Simulation summary

| crystal | system | theory | remark | result |
|---|---|---|---|---|
| HfO₂(001) (monoclinic, hydroxylated, bridging OH at 7.6 nm⁻²) | C atom (in C6H18HfN3; bonded to 3 H and N; one of 6 alike) of the adsorbed product of the step O-H* + Hf(NMe2)4 → O-Hf(NMe2)3* + HNMe2, coverage 0.95 per nm² | r²SCAN ΔSCF on r²SCAN+rVV10 geometries | its lab check passed, but had no case like this; the product may have lower forms | binding energy Eb of the carbon 1s level with respect to the vacuum level of the surface without adsorbates (calibrated to one measured line) 290.45 eV |
| neutral P atom interacting with a neutral Pb atom in vacuum | lowest electronic state found, spin-unrestricted | scalar-relativistic ωB97M-V | unlike r2SCAN's | net unpaired electron count at an internuclear distance of 0.3 Å 1; net unpaired electron count at an internuclear distance of 0.45 Å 1; net unpaired electron count at an internuclear distance of 0.5 Å 1 |
| NaTaO₃ (defect pyrochlore) | stress-free, space group Fd-3m | r²SCAN+rVV10 | not checked against measurements; the defect-pyrochlore cell's phonons weren't tested | average Na bond length 2.617 Å; ECoN(Na) 6; average Ta bond length 1.974 Å; ECoN(Ta) 6 |
| the gas-phase reaction Al(SMe)3 → Al(SMe)2 + SMe | - | a collision-limit estimate on ωB97M-V//PBE0-D3(BJ) | not checked against measurements | log10 of the upper limit to the high-pressure-limit rate constant (s⁻¹) at 200 °C -21.8; log10 of the upper limit to the high-pressure-limit rate constant (s⁻¹) at 300 °C -14.5; log10 of the upper limit to the high-pressure-limit rate constant (s⁻¹) at 400 °C -9.4 |
| gaseous TiCp(NMe2)3⁻ | doublet, anion of: (cyclopentadienyl)tris(dimethylamido)titanium | ωB97X-D3(BJ) | - | shortest centre–ligand Ti–C bond distance 2.438 Å; longest Ti–C distance from the central atom to a ligand 2.509 Å; shortest centre–ligand Ti–N bond distance 1.990 Å; longest Ti–N distance from the central atom to a ligand 2.008 Å; smallest angle subtended at Ti by a Cp centroid and N 112 deg; Cp-Ti-N angle (max.) 125 deg |
| reaction [Ir(H₂O)₆]³⁺ + NO₃⁻ ⇌ [Ir(NO₃)(H₂O)₅]²⁺ + H₂O in aqueous solution | ligand, in any protonation state: nitrate | r²SCAN-D4/SMD//B3LYP-D4 with no outer waters | the same calculation in ωB97M-V/SMD missed its lab check; the method's mean absolute error on like measurements is 8.8 log units | binding constant expressed as log10 K at 25 °C 7.6 |
| the gas-phase reaction AlMe2(OPh) → AlMe2 + OPh | - | a collision-limit estimate on r²SCAN-D4//PBE0-D3(BJ) | not checked against measurements | log10 of the upper limit to the high-pressure-limit rate constant (s⁻¹) at 200 °C -25.6; log10 of the upper limit to the high-pressure-limit rate constant (s⁻¹) at 300 °C -17.8; log10 of the upper limit to the high-pressure-limit rate constant (s⁻¹) at 400 °C -12.3 |
| the Si adatom on Ru/Si-terminated CsCl-type RuSi(211) | ideal cut | DFT-r2SCAN | not checked against measurements; this ideal face wouldn't be stable in equilibrium | E_f,eff (300 °C, stoichiometric bulk reference) -0.91 eV |
| slab model of the orthorhombic Pca21 ZrO₂ (001) surface (free-standing, 4 cation layers) | polar axis c, 1×2 cell, with 1 × (O²⁻ added on the positive face and O²⁻ taken off on the negative face) per 53 Å² cell | PBEsol on r²SCAN+rVV10 geometries | not checked against measurements; it may have no barrier to the lower form; only metastable | specific surface energy (mean of both faces) 1.75 J/m²; ΔE_tot w.r.t. the bulk P21/c phase 780.7 meV per cation; vacuum level difference between the polar faces (positive minus negative) -0.81 eV |
| amorphous Si3N4 with 4.3 NH2 and 4.3 NH per nm² | MoCl5 adsorbed on a full inhibitor layer of 1,2-ethanedithiol (bound by ethanedithiol + NH2* → C2H5S2* + NH3; 3.4 per nm²), less one molecule per cell,, 1.16 nm² cell | transition-state theory on HSE06-D3(BJ)//r²SCAN+rVV10 | not checked against measurements; one patch of a glass that a learned potential made; the reference layer relaxed to a lower form; the slab has a lower form; with estimated vibrations | Arrhenius activation energy Ea,des for desorption of the intact molecule, T = 400 °C 1.37 eV; log10 k_des (k_des in s⁻¹) for desorption of the intact molecule at 250 °C 4.4; log10 k_des (k_des in s⁻¹) for desorption of the intact molecule at 400 °C 7.3; log10 k_des (k_des in s⁻¹) for desorption of the intact molecule at 550 °C 9.2 |
| germanium replacing one silicon atom in the topmost atomic plane of the cobalt/silicon-terminated (110) surface of CoSi₂ | - | rev-vdW-DF2 | this method missed its lab check on pure metals | E_sub (Ge replacing Si, solid Ge and Si as references) 0.05 eV; segregation energy ΔE_seg referenced to a like site 3.8 Å beneath the surface (negative values favour this site) -0.65 eV |
| bond scission of adsorbed SiH₂I that gives SiH₂* and I* on copper (111) | - | r²SCAN+rVV10//rev-vdW-DF2 | not checked against measurements | energy of reaction with all species adsorbed separately -0.36 eV |
| electron attachment to an isolated GeCl₃(NSi₂H₆) molecule with dissociation into neutral GeCl₃ and the NSi₂H₆⁻ anion | - | PBE0-D3(BJ)//ωB97X-D3(BJ) | not checked against measurements | thermochemical threshold at 0 K 0.82 eV |
| amorphous Ga-Zn oxide (Ga:Zn = 1:2) | Ga atom (bonded to 4 O at 1.81 to 1.93 Å), defect-free, quenched sample 1 | DFT-r2SCAN | such values missed their lab check; a learned potential made the glass | ⁷¹Ga C_Q 21.7 MHz; quadrupolar asymmetry parameter ηQ 0.26 |
| zinc-blende SiGe | Zn interstitial defect (Znᵢ), an ordered alloy, net spin 1 μB at charge +1 and 0 μB at charge 0 | DFT-HSE06 | - | (+/0) defect level above the top of the valence band 0.55 eV; (+/0) defect level below the bottom of the conduction band 0.55 eV |
| monoclinic P21/c Hf₀.₅Zr₀.₅O₂ with 18.8% cation-site Sc doping and 4.69% of O sites vacant for charge compensation | stress-free, one quasi-random Hf13Zr13Sc6O61 cell | DFT-HSE06 | not checked against measurements | theoretical energy band gap (counting any defect levels) 5.14 eV |